(100) silicon with a 2×1 dimer reconstruction and every dimer atom singly F-terminated, etch step F2(g) → F (on a further Si and a further Si) + F (on a further Si), with the surface's Si-Si parted (the first reaction of F2 near the Si-O back bond of (*O)2(*SiF)SiF; O inserted in two of its back bonds), 1.18 nm² cell / transition-state theory on r2SCAN+rVV10 (remark: this method missed its lab check on barriers; another bond may react more easily; the saddle may be that of another motion) / log10 of the rate of crossing the barrier in s⁻¹ (from the gas at 1 Torr, per free site, 250 °C) 4.6 / log10 of the rate of crossing the barrier in s⁻¹ (from the gas at 1 Torr, per free site, 600 °C) 4.4
low-cristobalite SiO2(101) carrying 4.9 single silanol (≡Si–OH) sites per nm², etch step (*O)2SiF2 + H2S(g) → (*O)SiF2(SH) + *OH (H2S breaking the Si-O back bond; once the site has reacted with 1 HF), 1.63 nm² cell / transition-state theory on HSE06-D3(BJ)//r2SCAN+rVV10 with a ωB97M-V cluster correction (remark: r2SCAN+rVV10 missed its lab check on barriers; a higher saddle may lie on the way) / log10 of the rate of crossing the barrier in s⁻¹ (from the gas at 1 Torr, per free site, 25 °C) -23.1 / log10 of the rate of crossing the barrier in s⁻¹ (from the gas at 1 Torr, per free site, 250 °C) -12.5 / log10 of the rate of crossing the barrier in s⁻¹ (from the gas at 1 Torr, per free site, 600 °C) -6.7 / log10 of the rate constant of crossing the barrier in s⁻¹ (from the adsorbed state, 25 °C) -20.6 / log10 of the rate constant of crossing the barrier in s⁻¹ (from the adsorbed state, 250 °C) -6.9 / log10 of the rate constant of crossing the barrier in s⁻¹ (from the adsorbed state, 600 °C) 0.4
Si(001) surface with a 2×1 surface unit cell and Cl termination, reaction GeH4(g) + Cl* → GeH3* + HCl(g) (exchange with a surface group; the two bonds swap partners) at a surface Ge atom next to Si, 2.36 nm² cell / transition-state theory on RPBE//r2SCAN+rVV10 (remark: not checked against measurements) / log10 of the rate of crossing the barrier in s⁻¹ (from the gas at 1 Torr, per free site, 400 °C) -14.1 / log10 of the rate of crossing the barrier in s⁻¹ (from the gas at 1 Torr, per free site, 600 °C) -10.1 / log10 of the rate of crossing the barrier in s⁻¹ (from the gas at 1 Torr, per free site, 800 °C) -7.6 / log10 of the rate of crossing the barrier in s⁻¹ (from the gas at 1 Torr, per free site, 1000 °C) -5.8